DFT results

Compound; Symmetry; Functional; Remark; E_form [eV/atom]; measured
CaSnS3; Pnma; DFT-PBEsol; -; -1.1; -
SrCaSi; F-43m, #216; DFT-PBEsol; -; -0.4; -
AgInSSe; I2_12_12_1, #24; WC; doubtful: it includes the strain energy of another functional's geometry; -0.4; -
RbIn2TlSe4; P-6m2; DFT (LDA); doubtful: it includes the strain energy of another functional's geometry; -0.7; -
RhCu3Al4; P4/mmm, #123; optB86b-vdW; -; -0.4; -
GaAl2As3; Immm; DFT (LDA); -; -0.2; -
chalcopyrite ZnGeAs2; -; mBEEF; -; -0.2; formation enthalpy = -73.2 kJ/mol
HfTiSi; P4/nmm, #129; DFT-HSE06; doubtful: it includes the strain energy of another functional's geometry; -0.8; -